Computed values

1. α-cristobalite SiO2(101) with a surface Cl concentration of 4.9 × 10¹⁴ atoms/cm², etch step (*O)3SiCl + HF(g) + H2O(g) → (*O)2SiClF + *OH + H2O(g) (HF breaking the Si-O back bond, with H2O as the proton's relay), in-plane cell area of 1.63 nm²: r2SCAN+rVV10 (remark: this method missed its lab check on barriers; the product is barely a minimum) energy barrier for the back reaction from the adsorbed product complex 0.00 eV
2. fluorinated anatase TiO2(001) (F_term = 4.7 nm⁻²), etch step *TiF + HF(g) → *TiF-F + H (on 1 O) (HF splitting its H-F bond), cell area 1.28 nm²: rev-vdW-DF2//r2SCAN+rVV10 (remark: not checked against measurements; a higher saddle may lie on the way; the saddle covers only a later part of the step; the saddle covers only part of the step) Ea,rev 0.68 eV
3. Si0.5Ge0.5(100) 2×1 with a single Cl bonded to each dimer atom, etch step (*Ge)SiCl3 + Cl(g) → *Ge• + SiCl4(g) (Cl• breaking the last Si-Ge back bond, from the Si side; once the site has reacted with 2 Cl2), at a site where one Si atom starts bonded to Cl at 2.07, Cl at 2.07, Cl at 2.09, Cl at 2.68, Ge at 2.55 Å, 1.22 nm² cell: RPBE//r2SCAN+rVV10 (remark: r2SCAN+rVV10 missed its lab check on barriers; includes the strain of a crowded layer; one random arrangement of the alloy; other bonds change too; semilocal DFT tends to lower or remove radicals' barriers) energy barrier of the back reaction from the adsorbed products 5.93 eV
4. a C dangling bond (backed by three Si) near the interface of SiO2 on the polar faces of 4H-SiC, 0.8 Å into the 4H-SiC from interface 2, the C face, (000-1), of 4H-SiC against SiO2, total charge +1, reaction: among the atoms of C-H + H in a bond of the channel, a step that breaks C-H and Si-H and forms C-H and C-Si: r2SCAN (remark: one path at one site in one model; a more direct path may be much lower; the products have a lower arrangement; the same calculation in HSE06 missed its lab check) activation energy of the reverse reaction 0.79 eV
5. clean GaAs(001)-c(4×4)β, reaction SbH3(g) → SbH2* + H* (dissociative adsorption) at the two atoms of one dimer (bare As and bare As), the dimer is the middle one of its block, 1.28 nm² cell: RPBE//r2SCAN+rVV10 (remark: r2SCAN+rVV10 missed its lab check on barriers; other bonds change too) reverse reaction barrier 0.31 eV
6. amorphous Ta2O5 slab terminated with OH at an areal density of 4.7 nm⁻², etch step *Ta + *OH + HF(g) + NH3(g) → *Ta-F + H2O(g) + NH3(g) (HF turning OH into H2O, with NH3 as the proton's relay), at a site with one Ta that starts bonded to O at 1.88, O at 1.89, O at 1.90, O at 1.91 and O at 2.05 Å, 1.27 nm² cell: rev-vdW-DF2//r2SCAN+rVV10 (remark: not checked against measurements; a higher saddle may lie on the way; one patch of a glass that a learned potential made; the saddle covers only a later part of the step; the saddle covers only part of the step; the surface is metastable, as it has a lower form) energy barrier for the back reaction from the adsorbed product complex 0.04 eV
7. unpassivated Al(111) surface, reaction SiH3* → SiH2* + H* (further dissociation; following SiH4 → SiH3* + H*; the grafted Si is bonded to one Al of the surface), surface supercell of 1.10 nm²: RPBE//r2SCAN+rVV10 (remark: not checked against measurements; other bonds change too) reverse reaction barrier 0.37 eV
8. hydroxylated rutile-SnO2(110) carrying 4.7 terminal OH nm⁻² and 4.7 bridging OH nm⁻², reaction O-Sn(iPr)(NMe2)2* + H2O → O-Sn(iPr)(NMe2)(OH)* + HNMe2 (co-reactant's ligand exchange; following O-H* + Sn(iPr)(NMe2)3 → O-Sn(iPr)(NMe2)2* + HNMe2; the grafted Sn is bonded to one O of the surface), surface supercell of 1.29 nm²: r2SCAN+rVV10 (remark: this method missed its lab check on barriers; a lower path may exist; other bonds change too; sensitive to the slab's thickness) reverse barrier height with respect to the products in their adsorbed state 0.73 eV, energetic span of the reaction path, desorption included (largest rise from any state to a later one) 0.77 eV
9. H-terminated Si(110) (one H per surface Si atom), etch step (*Si)SiCl3 → *SiCl + SiCl2(g) (SiCl2 leaving; once the site has reacted with 2 HCl), in-plane cell area of 1.25 nm²: r2SCAN+rVV10 (remark: this method missed its lab check on barriers; a higher saddle may lie on the way; a lower path may exist; may include the relief of strain in an etched pit; other bonds change too) energy barrier for the back reaction from the adsorbed product complex 1.58 eV
10. H-terminated Ge(111) (one H per surface Ge atom), etch step (*Ge)Ge(OH)3 + H2O(g) + NH3(g) → *GeH + Ge(OH)4(g) + NH3(g) (H2O breaking the last Ge-Ge back bond, with NH3 as the proton's relay; once the site has reacted with 2 H2O), in-plane cell area of 1.25 nm²: RPBE//r2SCAN+rVV10 (remark: r2SCAN+rVV10 missed its lab check on barriers; may include the relief of strain in an etched pit) energy barrier for the back reaction from the adsorbed product complex 0.89 eV
11. Rh(111) with 1.0×10¹⁴ F/cm² on its terrace, etch step *RhF3 + *F → RhF4(g) (the Rh is an adatom, and takes F from the terrace), cell area 0.99 nm²: RPBE//r2SCAN+rVV10 (remark: not checked against measurements; a higher saddle may lie on the way; its electronic state is in doubt; r2SCAN+rVV10's magnetism here may be an artefact) energy barrier of the back reaction from the adsorbed products 0.29 eV
12. chlorinated m-HfO2(-111) with 9.2 Cl/nm², ligand transfer Cl* + Hacac → acac* + HCl, which hands acac to a top Hf atom (originally bonded to 4 O and 3 Cl), cell area 1.31 nm²: HSE06-D3(BJ)//r2SCAN+rVV10 (remark: r2SCAN+rVV10 missed its lab check on barriers; a far lower form of the product probably exists; a higher saddle may lie on the way; a lower path may exist; includes the strain of a crowded layer) energy barrier of the back reaction from the adsorbed products 0.88 eV
13. hydroxylated wurtzite ZnO(10-10) with 3.0 singly coordinated (terminal) OH, 3.0 bridging OH and 3.0 H2O per nm², reaction O-H* + ZrCp(NMe2)3 → O-Zr(C5H5)(NMe2)2* + HNMe2 (first ligand exchange), surface supercell of 1.34 nm²: RPBE//r2SCAN+rVV10 (remark: r2SCAN+rVV10 missed its lab check on barriers; a higher saddle may lie on the way; the saddle covers only a later part of the step; the saddle covers only part of the step; the saddle may be that of another motion) reverse barrier height with respect to the products in their adsorbed state 0.24 eV
14. hydroxylated β-Ga2O3(010) with 5.8 terminal and 5.8 bridging OH/nm², reaction O-H* + Ga(NMe2)3 → O-Ga(NMe2)2* + HNMe2 (first ligand exchange), surface supercell of 1.37 nm²: RPBE//r2SCAN+rVV10 (remark: r2SCAN+rVV10 missed its lab check on barriers; a higher saddle may lie on the way; other bonds change too; the saddle covers only a later part of the step; the saddle covers only part of the step) reverse barrier height with respect to the products in their adsorbed state -0.05 eV
15. amorphous Si2N2O surface with 1.7 NH2/nm², 3.4 OH/nm² and 3.4 NH/nm², etch step (*N)(*O)2SiF + HF(g) + NH3(g) → (*N)(*O)SiF2 + *OH + NH3(g) (HF breaking the Si-O back bond, with NH3 as the proton's relay), Si site, starting neighbours F 1.59 Å, O 1.62 Å, O 1.62 Å, N 1.70 Å, the 1.62 Å bond breaks, 1.18 nm² surface cell: HSE06-D3(BJ)//r2SCAN+rVV10 (remark: r2SCAN+rVV10 missed its lab check on barriers; a higher saddle may lie on the way; its edge-sharing tetrahedra may be unusually reactive; one patch of a glass that a learned potential made; one site of one small amorphous model; the saddle covers only a later part of the step; the saddle covers only part of the step; the surface is metastable, as it has a lower form) energy barrier for the back reaction from the adsorbed product complex 0.34 eV
16. unsaturated bond on a Ga atom bonded to three N atoms, close to the interface of Al2SiO5 on GaN(0001), 0.9 Å into the GaN from interface 1, the Ga face, (0001), of GaN against Al2SiO5, total charge 0, reaction: Ga-H → bare Ga + H on a nearby anion: HSE06 (remark: one path at one site in one model; the products have a lower arrangement; not checked against measurements) activation energy of the reverse reaction 0.16 eV, reaction energy, ΔE 1.93 eV